Computed values

HSE run on α-quartz SiO2 (P3221), C on O's site next to Ga on Si's site, charge 0, spin 1/2, about C1 symmetry, nucleus: O with 1 Si at 1.60 Å and 1 Ga at 1.77 Å, 3.08 Å from the atom with the most spin finished: ¹⁷O A-tensor eigenvalue of smallest magnitude = -1.61 MHz, ¹⁷O principal hyperfine coupling constant (middle by magnitude) = -1.80 MHz, largest-magnitude principal value of the ¹⁷O hyperfine tensor = -6.80 MHz, core-polarization contribution to the ¹⁷O isotropic hyperfine coupling constant = 1.15 MHz
HSE run on monoclinic hafnium dioxide (P2₁/c), Oᵢ–Hᵢ pair, charge 0, spin 1/2, about C1 symmetry, nucleus: O with 1 O at 2.02 Å, 3 Hf at 2.18 to 2.19 Å and 1 H at 2.28 Å, with the most spin (remark: this charge is never the stable one) finished: ¹⁷O A-tensor eigenvalue of smallest magnitude = 63.6 MHz, ¹⁷O principal hyperfine coupling constant (middle by magnitude) = 64.0 MHz, largest-magnitude principal value of the ¹⁷O hyperfine tensor = -271 MHz, core-polarization contribution to the ¹⁷O isotropic hyperfine coupling constant = 96.6 MHz